First-principles data

Q: What does HSE06 on r2SCAN geometries give for an O atom (bonded to 3 In at 2.01 to 2.16 Å) in amorphous indium gallium oxide with an atomic In:Ga ratio of 3:1 (defect-free, quenched sample 2) (remark: such values missed their lab check; a learned potential made the glass)?
A: The C_Q(¹⁷O) is 4.02 MHz.

Q: What does HSE06 give for a Mo interstitial in bixbyite Dy₂O₃ (with the pure elements as reservoirs) (remark: a lower state may be missing; a hybrid suits this metal reservoir poorly; the guest's 4f shell is frozen; not checked against measurements)?
A: The formation energy in the +1 charge state with the Fermi level at the valence band maximum is 1.03 eV and the formation energy in the 0 charge state with the Fermi level at the valence band maximum is 5.28 eV.

Q: What does harmonic transition-state theory on optB88-vdW//rev-vdW-DF2 give for the loss of one H atom from adsorbed CH₃C(CH₃)NH to the Mo(110) surface, leaving CH₃C(CH₃)N* and H* (remark: the same calculation in rev-vdW-DF2 missed its lab check on barriers)?
A: The log10(k_f/s⁻¹) at 200 °C is 8.6, the log10(k_f/s⁻¹) at 300 °C is 9.5, the log10(k_f/s⁻¹) at 400 °C is 10.2, the 300 °C reverse rate constant per site at unit coverages, log10(k/s⁻¹) is -0.9 and the log10 of the reaction probability per gas-surface collision at 300 °C is 0.0.

Q: What does HSE06 on r2SCAN geometries give for an O atom (bonded to 3 In; 3.06 Å from the defect) at an O vacancy holding one H (charge +1; as H on metal; the missing O was bonded to 2 In, 1 Ga and 1 Zn; nearest metals In at 2.1 Å, Zn at 2.2 Å, In at 2.2 Å, Ga at 2.4 Å and In at 3.6 Å) in amorphous indium gallium zinc oxide with an atomic ratio of In:Ga:Zn = 10:1:1 (remark: such values missed their lab check; a learned potential made the glass)?
A: The C_Q(¹⁷O) is 4.26 MHz.

Q: What does PBEsol on r2SCAN geometries give for one impact of a neutral 4 eV Xe atom on clean (111)-oriented platinum surface (incident at 45° from the normal, on a line that passes 1.63 Å from Pt at the top and 1.95 Å from Pt at the top, slab at 0 K, at the moment of the greatest force on the projectile) (remark: not checked against measurements; one trajectory, not a mean)?
A: The E_pot − E_pot(slab at rest, projectile at ∞) is 1.12 eV.

Q: What does HSE06 on r2SCAN geometries give for an In atom (neighbours O at 2.08, 2.13, 2.14 and 2.19 Å; nearest metal Zn at 3.09 Å; 1.88 Å from the defect) at an O vacancy (charge +1; the missing O was bonded to 4 In; nearest metals In at 1.9 Å, In at 2.1 Å, In at 2.5 Å, Zn at 2.9 Å and In at 2.9 Å) in amorphous In-Zn oxide (In:Zn = 1:2) (remark: a learned potential made the glass; it may ionize in a larger cell; this form is never the stable one in HSE06)?
A: The s-channel spin population in the atom's projector augmented-wave sphere is 0.036 electrons, the p component of the local spin magnetization in the PAW sphere is 0.021 electrons and the spin-up minus spin-down d occupation in the atom's PAW sphere is 0.011 electrons.

Q: What does harmonic transition-state theory on r2SCAN+rVV10//rev-vdW-DF2 give for AlH(CH₃)₂Cl* + ScCl₂* -> Al(CH₃)₂Cl* + ScHCl₂* on Al/Sc-terminated Al₃Sc (111) (remark: the same calculation in rev-vdW-DF2 missed its lab check on barriers; the barrier may be too low, as DFT didn't follow the whole path)?
A: The 300 °C reverse rate constant per site at unit coverages, log10(k/s⁻¹) is 12.0.

Q: What does r2SCAN on r2SCAN+rVV10 geometries give for a C atom (in C11H20O2; bonded to 4 C; one of 2 alike) of reacted 2,2,6,6-tetramethyl-3,5-heptanedione (enol) (turned into C12H23O2 (with CH3 from the slab, on Si)) on amorphous SiO2 with 4.1 Si-CH3 per nm² (coverage 0.34 per nm²) (remark: one small patch, and a learned potential made the glass; other products may be lower)?
A: The atoms-in-molecules (AIM) charge on C in the ground state is 0.08 e, the C Bader charge (core-hole state, incl. hole charge) is -1.01 e, the Bader electron gain ΔN of the adsorbate in response to core ionization (overestimates the transferred charge) is 0.11 and the CLS_max − CLS_min for C 1s over like atoms (initial state) is 0.23 eV.